Calculated properties

[LDA] NbW3Se3S5 (Pm) (remark: doubtful: it includes the strain energy of another functional's geometry): NbW3Se8–NbW3S8 mixing energy (Pm endmembers as reference) = -5.116 meV/atom